DFT results

We ran the relaxation of a second structure type (r2SCAN) on FeN [F-43m] and found that its DFT bandgap shift ΔE_g on going to the rocksalt phase is -0.13 eV and its volume change on transformation to the rock-salt structure is -14.0 %.